Calculated properties

Crystal, Symmetry, System, Method, Remark, Result
In₅Cl₉, "R3̄c, rhombohedral", "+2.4% biaxial strain in the (0001) plane, other dimensions held", GGA-PBEsol, doubtful, hole effective mass (harmonic mean over directions) 3.184 m_0
Sn₄S₂SeTe, "Pm, monoclinic", "+1% biaxial strain in the (100) plane, other dimensions held", GLLB-SC, -, hole effective mass (harmonic mean over directions) 0.477 m_0
TiSi₂O₆, "C222, orthorhombic", -2.25% biaxial strain in the (100) plane, RPBE+U, -, hole effective mass (harmonic mean over directions) 2.181 m_0
Sc₂In₃AlN₆, "Amm2, orthorhombic", -3% uniaxial strain along [010], GGA-PBEsol, -, hole effective mass (harmonic mean over directions) 0.558 m_0; E_strained − E_unstrained 8.318 meV per atom; longitudinal stress in uniaxial tension (+) or compression (−) -7.881 GPa
BaSrTi₂O₆, "P4/mmm, tetragonal", on the lattice of BaSrHf2O6, GGA-PBEsol, doubtful, hole effective mass (harmonic mean over directions) 1.274 m_0
NaLiS₂, "P6₃/mmc, hexagonal", -3% biaxial strain in the (0001) plane, GGA-PBEsol, -, hole effective mass (harmonic mean over directions) 0.648 m_0; E_strained − E_unstrained 9.052 meV per atom; mean biaxial stress (tension positive) -2.555 GPa
ZrHfO₄, "P4̄m2, tetragonal", -, GGA-PBE, doubtful, hole effective mass (harmonic mean over directions) 1.587 m_0
TaSbO₅, "P1, triclinic", P1 order with 67% unlike pairs, r²SCAN, doubtful, hole effective mass (harmonic mean over directions) 2.139 m_0
CdZnSSe, "P3m1, trigonal", -, GGA-PBE, -, hole effective mass (harmonic mean over directions) 0.305 m_0
In₂NbSbO₈, "Cm, monoclinic", -, GGA-PBEsol, doubtful, hole effective mass (harmonic mean over directions) 5.515 m_0
GeSi₂O₆, "C2, monoclinic", -1.6% uniaxial strain along [001], LDA, -, hole effective mass (harmonic mean over directions) 3.000 m_0; E_strained − E_unstrained 0.999 meV per atom; longitudinal stress in uniaxial tension (+) or compression (−) -1.713 GPa
Al₃P₂As, "I4̄m2, tetragonal", -, WC, -, hole effective mass (harmonic mean over directions) 0.305 m_0; isotropic shear modulus μ (Hill approximation) 43.53 GPa; Hill Young's modulus EH 111.0 GPa; single-crystal elastic constant C11 149.2 GPa; single-crystal elastic constant C12 35.34 GPa
TiSi3C4, P3m1, -, GGA-PBEsol, -, hole effective mass (harmonic mean over directions) 0.606 m_0
CaCd₂ZnO₄, "P3m1, trigonal", -, GGA-PBEsol, -, hole effective mass (harmonic mean over directions) 0.929 m_0
Hf₃Si₃N₈, "R3, rhombohedral", -, AM05, -, hole effective mass (harmonic mean over directions) 1.474 m_0
Si2N2O, Cmc21, +1% uniaxial strain along [100], GGA-PBE, -, hole effective mass (harmonic mean over directions) 2.148 m_0; E_strained − E_unstrained 0.990 meV per atom; longitudinal stress in uniaxial tension (+) or compression (−) 2.771 GPa
BaSr2Ti3O9, P4/mmm, "+3% uniaxial strain along [110], other dimensions held", GGA-PBEsol, -, hole effective mass (harmonic mean over directions) 1.185 m_0; E_strained − E_unstrained 10.37 meV per atom; longitudinal stress in uniaxial tension (+) or compression (−) 9.324 GPa
Mg₄CdZnO₆, "P3̄m1, trigonal", -, LDA, -, hole effective mass (harmonic mean over directions) 1.329 m_0
Rb₅PBr₂, "P4/mmm, tetragonal", -, PBEsol+D3(BJ), -, hole effective mass (harmonic mean over directions) 1.940 m_0
rutile GeO₂, "P4₂/mnm, tetragonal", -3% biaxial strain in the (001) plane, GGA-PBEsol, -, hole effective mass (harmonic mean over directions) 1.234 m_0
Pb₃STe₂, "I4/mmm, tetragonal", +1.6% biaxial strain in the (001) plane, r²SCAN, -, hole effective mass (harmonic mean over directions) 0.159 m_0; E_strained − E_unstrained 5.843 meV per atom; mean biaxial stress (tension positive) 1.762 GPa
thortveitite-type In₂Ge₂O₇, "C2/m, monoclinic", "+1.6% uniaxial strain along [100], other dimensions held", GGA-PBE, -, hole effective mass (harmonic mean over directions) 1.067 m_0; E_strained − E_unstrained 1.728 meV per atom; longitudinal stress in uniaxial tension (+) or compression (−) 3.087 GPa
Ti2N2O, Cmc21, +1% uniaxial strain along [100], GGA-PBE, doubtful, hole effective mass (harmonic mean over directions) 1.942 m_0
ZrSnGe₄Si₂O₁₆, "Cm, monoclinic", -0.8% uniaxial strain along [001], GGA-PBEsol, -, hole effective mass (harmonic mean over directions) 1.449 m_0; E_strained − E_unstrained 0.650 meV per atom; longitudinal stress in uniaxial tension (+) or compression (−) -2.145 GPa